Simulation summary

At the optB88-vdW level, a neutral Ag monovacancy in cubic ScZrIrAg (space group No. 216) (32-atom cell) shows a near-Fermi-level density of states (DOS, window half-width ≈ 0.4 eV) of 0.791 states/eV per atom.

At the PBEsol level, a neutral Cr monovacancy in hexagonal CrN2 (space group No. 194) (54-atom cell) (remark: doubtful) shows a total spin moment m_s of the cell of 0.158 Bohr magnetons and a largest local magnetic moment (spin contribution) of 0.010 Bohr magnetons.